## MgNiSn2 [Cmmm], (100) surface, 4.6 Å film
HSE results
theoretical band gap: 0.0 eV

## orthorhombic CaYRh4Ge4 [#65], Ir on the Rh site, 1 in 12
r²SCAN results
density of states within about 0.4 eV of the Fermi level: 0.409 states/eV per atom